Simulation summary

NbOI2-type NbOFCl monolayer, Cl/F bridge-ordered, metals dimerized across Cl (homogeneous switching at fixed cell, TS geometry) was studied in r²SCAN+rVV10 (remark: not checked against measurements), where its distance from 6-fold coordinated niobium to the nearest oxygen atom equals 1.82 Å, its largest Nb-O separation within the 6-atom coordination shell of Nb equals 2.04 Å, its r(Nb–F) at the 6-coordinate Nb site equals 2.10 Å and its r(Nb–Cl) at the 6-coordinate Nb site equals 2.43 Å.